Computed values

We ran PBEsol on SnSi2 in I4_1/amd (remark: doubtful) and found that its energy of mixing from Sn and Si in the I41/amd structure is 83.74 meV/atom.

We ran LAK on Sn2Si in I4_1/amd (remark: doubtful: it includes the strain energy of another functional's geometry) and found that its energy of mixing from Sn and Si in the I41/amd structure is 130.1 meV/atom.